Calculated properties

formula; symmetry; method; bulk modulus B [GPa]
Ta4Cr3RuN4; I4mm, #107; PET-OMat-S (machine-learned potential); 292
Sb2OSTe; C2/m, #12; SevenNet-0+D3(BJ) (machine-learned potential); 24
Hf2PdAl3; R-3m, #166; PBEsol; 142
Sc4As3Se; Pm-3m, #221; r²SCAN; 93